compound  space group  system  functional  result
CoRh2Se4  C2/m  (100) surface, ending in half a plane of Co over 2 Se  r2SCAN  displacement of surface cobalt atoms away from the middle of the slab -0.33 Å
Cs3PuO4(OH)2·3H2O  C2/c  (111) surface, H (out of OH) termination above O (out of OH), H (out of OH), CsH, H, O (out of OH) and H  r2SCAN  displacement of surface hydrogen atoms away from the middle of the slab -0.53 Å
anatase TiO2  -  (101) surface, O termination above Ti  r2SCAN  displacement of surface oxygen atoms away from the middle of the slab -0.02 Å
PrTeCl  P4/nmm  (101) surface, Te termination above Cl  r²SCAN+rVV10  displacement of surface tellurium atoms away from the middle of the slab 0.00 Å
MgHgSe2  P3m1  (11-20) surface, ending in MgHgSe2 over MgHgSe2  r²SCAN+rVV10  displacement of surface magnesium atoms away from the middle of the slab -0.57 Å; displacement of surface mercury atoms away from the middle of the slab -0.40 Å
Cr  Im-3m  (211) surface, Cr termination above Cr  r2SCAN  displacement of surface chromium atoms away from the middle of the slab 0.02 Å
MgGe2O5  P-1  (110) surface, O termination above O, O and O  r2SCAN  displacement of surface oxygen atoms away from the middle of the slab 0.01 Å
Bi2LaLi  P4/nmm  (102) surface, LiLaBi termination above Bi  r²SCAN+rVV10  displacement of surface lanthanum atoms away from the middle of the slab -0.34 Å; displacement of surface lithium atoms away from the middle of the slab 0.11 Å; displacement of surface bismuth atoms away from the middle of the slab 0.09 Å
B2O3-II  -  (110) surface, BO termination above O  r2SCAN  displacement of surface boron atoms away from the middle of the slab -0.34 Å; displacement of surface oxygen atoms away from the middle of the slab -0.07 Å
Pt2YB2C  I4/mmm  (112) surface, B termination above YPt2C  r2SCAN  displacement of surface boron atoms away from the middle of the slab -0.20 Å
skutterudite IrAs3  -  (310) surface, half a layer of Ir termination above As  r2SCAN  displacement of surface iridium atoms away from the middle of the slab -0.33 Å
Na4Ge2Se5  P-1  (123) surface, 0.5 Se (out of Na4Se5) termination above Ge, Na4Se4.5 (out of Na4Se5) and Ge  r²SCAN+rVV10  displacement of surface selenium atoms away from the middle of the slab 0.17 Å
Ti4C3O  Cmmm  (201) surface, ending in Ti4C3O over Ti4C3O  r2SCAN  displacement of surface carbon atoms away from the middle of the slab 0.04 Å; displacement of surface oxygen atoms away from the middle of the slab -0.05 Å
ErZnAl  P63/mmc  (10-12) surface, ending in ZnAl over 2 Er  r2SCAN  displacement of surface aluminum atoms away from the middle of the slab -0.30 Å; displacement of surface zinc atoms away from the middle of the slab -0.42 Å
W3Se4S2  P-6m2  (0001) surface, Se termination above W, Se and S  r²SCAN+rVV10  displacement of surface selenium atoms away from the middle of the slab 0.00 Å
BePd3  Cmcm  (021) surface, Pd termination above Be  r2SCAN  displacement of surface palladium atoms away from the middle of the slab -0.25 Å
MgMnGe2O6  C2/c  (010) surface, ending in MgO2 over MnGe2O2  r²SCAN+U  displacement of surface magnesium atoms away from the middle of the slab -0.30 Å; displacement of surface oxygen atoms away from the middle of the slab -0.03 Å
BaS2C2N2  C2/c  (11-1) surface, S termination above C  r2SCAN  displacement of surface sulfur atoms away from the middle of the slab 0.11 Å
BeO  P42/mnm  (001) surface, ending in BeO over BeO  r2SCAN  displacement of surface beryllium atoms away from the middle of the slab -0.19 Å; displacement of surface oxygen atoms away from the middle of the slab -0.02 Å
MnPO4F  P-1  (10-1) surface, O termination above PO  r²SCAN+U  displacement of surface oxygen atoms away from the middle of the slab 0.18 Å
FeMg2Na2H8  Pbam  (010) surface, H termination above NaH  r2SCAN  displacement of surface hydrogen atoms away from the middle of the slab 0.00 Å
CoYGe2  Cmcm  (010) surface, Ge termination above Y  r2SCAN  displacement of surface germanium atoms away from the middle of the slab -0.08 Å
Ni3Sn-type Al3La  -  (10-11) surface, 2 Al termination above La  r2SCAN  displacement of surface aluminum atoms away from the middle of the slab -0.20 Å
ZrV6P4  P-6m2  (11-20) surface, ending in P over 2 V  r2SCAN  displacement of surface phosphorus atoms away from the middle of the slab 0.14 Å